a silicon vacancy close to the Si(111)/SiO2 interface (7.8 Å into the Si from interface 2, at a site bonded to 4 Si) was studied in TASK (remark: one site in one model; one charge is only metastable; the same calculation in HSE06 missed its lab check), where its transition level above valence band of Si (+2/+1) equals -0.39 eV.